DFT results

TaCu2Al (space group P4mm), neutral Al on the Ta site, 32-atom cell, from the pure elements by PET-MAD-S 1.6 (machine-learned potential) -> E_f -0.07 eV
Ca2Pt3PdGe4 (space group P-4m2), neutral Pd on the Pt site (4-fold site), 30-atom cell, from the pure elements by rev-vdW-DF2 -> E_f 0.12 eV
NaBa3Ta2O9 (space group P-3m1), neutral Na on the Ba site (site 1 of 2), 30-atom cell, from the pure elements by r2SCAN -> E_f 5.60 eV
InAlAsSb (space group P3m1), neutral As on the In site, 36-atom cell, from the pure elements by optB88-vdW (remark: doubtful: it includes the strain energy of another functional's geometry) -> E_f 1.42 eV
NaBa4B3N6 (space group Im-3m), neutral Ba interstitial, 28-atom cell, from the pure elements by PBEsol+D3(BJ) (remark: doubtful: it includes the strain energy of another functional's geometry) -> E_f 3.78 eV
Mg5Zn3O8 (space group P2/m), neutral Mg vacancy (site 2 of 3), 32-atom cell, from the pure elements by r2SCAN -> E_f 8.78 eV
La6IrTe2 (space group P31m), neutral vacancy on the Te sublattice, 27-atom cell, from the pure elements by r2SCAN -> E_f 4.61 eV
MgNi6Ga8 (space group R-3), neutral Ni on the Ga site (11-fold site), 30-atom cell, from the pure elements by LDA (remark: doubtful: it includes the strain energy of another functional's geometry) -> E_f 1.23 eV
Pb2HfTiO6 (space group Cm), neutral vacancy on the O sublattice (site 1 of 4), 30-atom cell, from the pure elements by PBEsol -> E_f 4.60 eV
Cs2Li2ThSe4 (space group C2/m), neutral Li-on-Se antisite (3-fold site), 27-atom cell, from the pure elements by r2SCAN -> E_f 5.72 eV
Ag6SnSb (space group P4/mmm), neutral vacancy on the Sn sublattice, 32-atom cell, from the pure elements by PBEsol (remark: doubtful) -> E_f 1.20 eV
TiPd14Sn (space group P4/mmm), neutral vacancy on the Pd sublattice (site 5 of 5), 32-atom cell, from the pure elements by r2SCAN -> E_f 1.34 eV
CaNi4Sb2 (space group P42/mnm), neutral vacancy on the Ni sublattice, 28-atom cell, from the pure elements by BLYP (remark: doubtful: it includes the strain energy of another functional's geometry) -> E_f 0.24 eV
Nb8AsP7 (space group Amm2), neutral Nb interstitial, 32-atom cell, from the pure elements by HSE06 (remark: doubtful: it includes the strain energy of another functional's geometry) -> E_f 5.76 eV
Sc4InAlN6 (space group Pmm2), neutral Sc on the Al site, 48-atom cell, from the pure elements by PET-OMAD-S (machine-learned potential) -> E_f -1.91 eV
In4P2AsSb (space group Cm), neutral P-on-Sb antisite (site 2 of 2), 32-atom cell, from the pure elements by SevenNet-0 (machine-learned potential) -> E_f -0.20 eV
Zr2Pd2Ag2InAl (space group P-4m2), neutral Al on the In site, 32-atom cell, from the pure elements by PET-MAD-S 1.6 (machine-learned potential) -> E_f -0.15 eV
Ca2Nb3O8 (space group C2/m), neutral vacancy on the Ca sublattice, 26-atom cell, from the pure elements by HSE06 (remark: doubtful: it includes the strain energy of another functional's geometry) -> E_f 2.81 eV
Sr2Cu4GeAs3 (space group P-4m2), neutral interstitial N atom, 30-atom cell, from the pure elements by r2SCAN+SOC (remark: doubtful: it includes the strain energy of another functional's geometry) -> E_f 0.93 eV
In5Al3P7As (space group R3m), neutral As on the P site (site 2 of 7), 64-atom cell, from the pure elements by HSE06 (remark: doubtful: it includes the strain energy of another functional's geometry) -> E_f 0.15 eV
Cu2RhSe4 (space group P2/m), neutral vacancy on the Se sublattice (next to 2 Cu, 1 Rh and 1 Se), 28-atom cell, from the pure elements by r2SCAN+D3(BJ) (remark: doubtful: it includes the strain energy of another functional's geometry) -> E_f 2.37 eV
Sc2Co3Ga (space group R-3m), neutral vacancy on the Ga sublattice, 24-atom cell, from the pure elements by PET-OMat-S (machine-learned potential) -> E_f 2.71 eV
YGa2Sb (space group P4/mmm), neutral Y on the Sb site, 32-atom cell, from the pure elements by PBEsol -> E_f 0.61 eV
Y8As4PSe3 (space group R-3m), neutral vacancy on the Y sublattice (next to 3 As, 1 P and 2 Se), 32-atom cell, from the pure elements by r2SCAN -> E_f 3.42 eV
La2ZnPtO6 (space group R-3), neutral La vacancy, 30-atom cell, from the pure elements by LDA (remark: doubtful: it includes the strain energy of another functional's geometry) -> E_f 11.23 eV
Ga3SiCN3 (space group Pm), neutral vacancy on the C sublattice, 32-atom cell, from the pure elements by HSE06 -> E_f 4.80 eV
ordered Sn0.5Ge6.5C (space group Cm), neutral vacancy on the Ge sublattice (site 10 of 13), 48-atom cell, from the pure elements by r2SCAN -> E_f -1.02 eV
Ca2Cu4AlGe3 (space group P-4m2), neutral Al-on-Cu antisite (site 3 of 3), 30-atom cell, from the pure elements by SevenNet-0 (machine-learned potential) -> E_f 0.17 eV
In2GaAlTe4 (space group I-42m), neutral native Ga interstitial, 32-atom cell, from the pure elements by PBEsol -> E_f 0.62 eV
Zr4GaAl (space group P4/mcc), neutral Ga vacancy, 24-atom cell, from the pure elements by SCAN+rVV10 (remark: doubtful: it includes the strain energy of another functional's geometry) -> E_f 2.96 eV
Nb14WZn (space group P4/mmm), neutral vacancy on the Nb sublattice (site 3 of 5), 32-atom cell, from the pure elements by PET-MAD-S 1.6 (machine-learned potential) -> E_f 2.13 eV
Ba2Pd6SnSb (space group C2/m), neutral vacancy on the Pd sublattice (site 1 of 2), 30-atom cell, from the pure elements by r2SCAN -> E_f 0.75 eV